DFT-r2SCAN predicts that La₃AcH₈ (space group Pm3̄m) has an average QTAIM charge of La of 1.57 e, an average QTAIM charge of Ac of 1.68 e and an average QTAIM charge of H of -0.80 e.